HSE run on Pb1 Se2 Sr1 in P4/mmm, No. 123, (110) surface, t_film = 18.4 Å finished: mean distance to the nearest neighbour = 3.002 Å, distance between the film's outermost nuclei = 15.62 Å, shortest distance between two atoms = 2.877 Å
r²SCAN+D3(BJ) run on Mo3 Nb2 Se10 in Cm, No. 8, two-dimensional (2D) nanosheet, 1-layer slab finished: mean distance to the nearest neighbour = 2.546 Å, height between the outermost atoms = 3.388 Å, lattice constant a = 3.371 Å, lattice constant b = 29.16 Å